DFT results

Within r2SCAN, CaPt2Si2 (space group P4/nmm) is found to have a L* of 81, a CIELAB a* of -3, a CIE 1976 b* coordinate of 12 and a C*_ab of 13.
Within r2SCAN, Ti2NiC (space group Cmcm) is found to have a L* of 77, a CIELAB a* of 0.00, a CIE 1976 b* coordinate of 2 and a C*_ab of 2.
Within r2SCAN, Ca2CuAu3Sn4 (space group P-4m2) is found to have a L* of 73, a CIELAB a* of -1, a CIE 1976 b* coordinate of -4 and a C*_ab of 4.
Within r2SCAN, Ba2Cu3Al5 (space group Ibam) is found to have a L* of 77, a CIELAB a* of 4, a CIE 1976 b* coordinate of 2 and a C*_ab of 4.